Calculated properties

Formula & Symmetry & Functional & Mean electron mass [electron masses] \\
\hline
CuAu-ordered GaAlN2 & P-4m2, #115 & PBEsol & 0.25 \\